Calculated properties

[DFT (r2SCAN)] La₂Pd₄InSi₃ (space group P-4m2, tetragonal), neutral V_La, 30 atoms per supercell: mean outward shift of the defect site's first shell of neighbours = -0.028 Å, largest shift of a host atom = 0.172 Å
[DFT (r2SCAN)] Ca₂ZrO₄ (010) (space group Pbam, orthorhombic), film thickness 19.6 Å: ionization potential = 5.07 eV
[DFT (r2SCAN)] Bi₂InO₄F (space group C2/m, monoclinic): formation energy = -1.66 eV/atom
[AM05] Pd₂Cu₃ (space group C2/m, monoclinic), Li_Pd, 1 in every 12 substituted (remark: doubtful: it includes the strain energy of another functional's geometry): substitution energy = -0.16 eV
[HSE06+D3(BJ)] ordered InSe₀.₅S₀.₅ (space group Imm2, orthorhombic): calculated smallest direct gap = 1.442 eV, hole mass (harmonic mean over directions) = 0.315 m_e
[hybrid DFT (HSE06)] Ba₄PtP (001) (space group C2/c, monoclinic), film thickness 6.3 Å (remark: doubtful: it includes the strain energy of another functional's geometry): surface energy = 0.26 J/m2
[DFT (PBEsol)] ScCr₂Ga₄ (space group I4/mmm, tetragonal): elastic constant C13 = 66.91 GPa, elastic constant C33 = 289.2 GPa, elastic constant C44 = 81.22 GPa, largest spin moment on one atom = 0.224 μB, Poisson's ratio (Hill average) = 0.256, longitudinal speed of sound in a polycrystal = 5.998 km/s
[DFT (r2SCAN)] CaScSb (100) (space group I4/mmm, tetragonal), film thickness 6.7 Å: work function = 3.24 eV
[rev-vdW-DF2] Y₉In₃N₂ (space group P-3m1, trigonal): density of states within about 0.4 eV of the Fermi level = 0.696 states/eV per atom
[PBEsol+DMFT] TaMo₇ (space group P4/mmm, tetragonal), neutral V_Mo (site 1 of 4), 32 atoms per supercell: largest lasting moment of a d shell in the paramagnet = 0.108 μB, largest instantaneous moment of a d shell = 1.767 μB
[hybrid DFT (HSE06)] YZr₂Ga (110) (space group Cmcm, orthorhombic), film thickness 8.3 Å: work function = 3.07 eV
[DFT (PBEsol)] CaCo₂Sn₂ (101) (space group I4/mmm, tetragonal), film thickness 11.7 Å: surface energy = 1.30 J/m2
[DFT (PBEsol)] ordered W₀.₆Mo₀.₄ (space group Fmmm, orthorhombic): formation energy = 0.00 eV/atom
[r²SCAN+D3(BJ)] ordered HfS₀.₂Se₁.₈ (space group Cm, monoclinic): lattice constant a = 32.29 Å, lattice constant b = 3.736 Å, lattice constant c = 6.178 Å, density = 7.287 g/cm³, mean distance to the nearest neighbour = 2.633 Å, β of the conventional cell = 90.10 °
[optB88-vdW] Ba₃Sc₂BiO₉ (space group P-3m1, trigonal), neutral V_Ba (site 2 of 2), relative to the pure elements, supercell of 30 atoms (remark: doubtful: it includes the strain energy of another functional's geometry): formation energy = 10.04 eV
[hybrid DFT (HSE06)] Zr₃Ga₅ (100) (space group Cmcm, orthorhombic), film thickness 8.8 Å (remark: doubtful: it includes the strain energy of another functional's geometry): surface energy = 2.11 J/m2